Computed values

We ran r2SCAN on amorphous aluminum hafnium titanium oxide (Hf/(Al+Hf+Ti) = 0.33, Ti/(Al+Hf+Ti) = 0.28) (remark: a learned potential made the glass) and found that its static dielectric constant is 16.8.
We ran r2SCAN+rVV10 on amorphous tin indium zinc gallium oxide (In/(Sn+In+Zn+Ga) = 0.17, Zn/(Sn+In+Zn+Ga) = 0.17, Ga/(Sn+In+Zn+Ga) = 0.12) (remark: a learned potential made the glass) and found that its density is 6.450 g/cm³, its Young's modulus is 123 GPa, its mean coordination of the cations is 5.50, its mean bond length is 2.058 Å and its formation energy is -1.76 eV/atom.
When amorphous tin silicon zinc indium oxide (Si/(Sn+Si+Zn+In) = 0.3, Zn/(Sn+Si+Zn+In) = 0.15, In/(Sn+Si+Zn+In) = 0.06) is calculated with r2SCAN with HSE06's shift (remark: a learned potential made the glass), the computed Tauc gap is 3.13 eV and the refractive index at 633 nm is 1.864.
We ran r2SCAN with HSE06's shift on a-SiBaBLaON (31.1 at.% Si, 2.2 at.% Ba, 1.9 at.% B, 1.9 at.% La, 49.1 at.% O and 13.9 at.% N) (remark: a learned potential made the glass) and found that its refractive index at 633 nm is 1.650.
We ran r2SCAN+rVV10 on amorphous aluminum silicon hafnium zirconium oxide (Si/(Al+Si+Hf+Zr) = 0.24, Hf/(Al+Si+Hf+Zr) = 0.19, Zr/(Al+Si+Hf+Zr) = 0.11) (remark: a learned potential made the glass) and found that its density is 4.504 g/cm³, its Young's modulus is 126 GPa, its mean coordination of the cations is 4.91, its mean bond length is 1.892 Å and its formation energy is -3.29 eV/atom.
We ran r2SCAN on a-S-Se-Ge (36 at.% Se and 8 at.% Ge, balance S) (remark: a learned potential made the glass) and found that its static dielectric constant is 5.68.
We ran r2SCAN with HSE06's shift on a-BAlON (24.8 at.% B, 19.5 at.% Al, 34 at.% O and 21.7 at.% N) (remark: a learned potential made the glass) and found that its computed Tauc gap is 4.90 eV and its refractive index at 633 nm is 1.745.
When amorphous Ge33Sb15As14Se38 is calculated with r2SCAN+rVV10 (remark: a learned potential made the glass), the density is 4.972 g/cm³, the Young's modulus is 29.5 GPa, the mean coordination is 2.99 and the formation energy is -0.0581 eV/atom.
When amorphous lanthanum hafnium yttrium oxide (Hf/(La+Hf+Y) = 0.29, Y/(La+Hf+Y) = 0.13) is calculated with r2SCAN+rVV10 (remark: a learned potential made the glass), the density is 6.955 g/cm³, the Young's modulus is 97.4 GPa, the mean coordination of the cations is 6.47, the mean bond length is 2.352 Å and the formation energy is -3.75 eV/atom.
We ran r2SCAN on amorphous Si48Al34Ca18 oxynitride with 31% N (remark: a learned potential made the glass) and found that its static dielectric constant is 8.37.
When a-AlHfSiON (24.2 at.% Al, 11.3 at.% Hf, 4.8 at.% Si, 41.8 at.% O and 17.9 at.% N) is calculated with r2SCAN+rVV10 (remark: a learned potential made the glass), the density is 5.283 g/cm³, the Young's modulus is 163 GPa, the mean coordination of the cations is 4.70, the mean bond length is 1.913 Å and the formation energy is -2.70 eV/atom.
We ran r2SCAN on amorphous Hf74Si19Al7 oxide (remark: a learned potential made the glass) and found that its static dielectric constant is 14.0.
When amorphous silicon boron oxide (B/(Si+B) = 0.25) is calculated with r2SCAN+rVV10 (remark: a learned potential made the glass), the density is 2.145 g/cm³, the Young's modulus is 52.9 GPa, the mean coordination of the cations is 3.75, the mean bond length is 1.570 Å and the formation energy is -2.86 eV/atom.
We ran r2SCAN on amorphous aluminum silicon lanthanum oxide (Si/(Al+Si+La) = 0.38, La/(Al+Si+La) = 0.12) (remark: a learned potential made the glass) and found that its formation energy is -3.115 eV/atom.
We ran r2SCAN+rVV10 on amorphous Si58H42 at 1.839 g/cm³ (remark: a learned potential made the glass) and found that its Young's modulus is 51.4 GPa, its mean coordination is 3.99, its mean bond length is 2.343 Å, its formation energy is 0.170 eV/atom and its pressure is 1.1 GPa.
We ran r2SCAN with HSE06's shift on amorphous tantalum hafnium silicon oxide (Hf/(Ta+Hf+Si) = 0.28, Si/(Ta+Hf+Si) = 0.21) (remark: a learned potential made the glass) and found that its computed Tauc gap is 4.92 eV and its refractive index at 633 nm is 1.991.
When a-Si0.634B0.085N0.28:H (18 at.% H, 2.011 g/cm3) is calculated with r2SCAN+rVV10 (remark: a learned potential made the glass), the Young's modulus is 89.1 GPa, the mean bond length is 2.042 Å, the formation energy is -0.268 eV/atom and the pressure is -1.9 GPa.
We ran r2SCAN+rVV10 on a-Si0.25B0.75:H (20 at.% H, 2.270 g/cm3) (remark: a learned potential made the glass) and found that its Young's modulus is 184 GPa, its mean coordination is 5.47, its mean bond length is 1.880 Å, its formation energy is 0.187 eV/atom and its pressure is 4.5 GPa.
When a-As2Te3 is calculated with r2SCAN+D3 (remark: a learned potential made the glass), the formation energy is 0.112 eV/atom.
When amorphous titanium niobium aluminum oxide (Nb/(Ti+Nb+Al) = 0.33, Al/(Ti+Nb+Al) = 0.31) is calculated with r2SCAN (remark: a learned potential made the glass), the static dielectric constant is 18.6.
When amorphous aluminum silicon zirconium oxide (Si/(Al+Si+Zr) = 0.22, Zr/(Al+Si+Zr) = 0.19) is calculated with r2SCAN (remark: a learned potential made the glass), the static dielectric constant is 8.89.
When a-SiYAlON (19.9 at.% Si, 13.2 at.% Y, 6.8 at.% Al, 40.9 at.% O and 19.2 at.% N) is calculated with r2SCAN with HSE06's shift (remark: a learned potential made the glass), the computed Tauc gap is 4.61 eV and the refractive index at 633 nm is 1.866.
When a-ITZO (In:Zn:Sn = 36:35:29) is calculated with r2SCAN+rVV10 (remark: a learned potential made the glass), the density is 6.514 g/cm³, the Young's modulus is 114 GPa, the mean coordination of the cations is 5.31, the mean bond length is 2.085 Å and the formation energy is -1.72 eV/atom.
We ran r2SCAN+rVV10 on amorphous Hf87Si13 oxide (remark: a learned potential made the glass) and found that its density is 8.692 g/cm³, its Young's modulus is 142 GPa, its mean coordination of the cations is 6.11, its mean bond length is 2.066 Å and its formation energy is -3.62 eV/atom.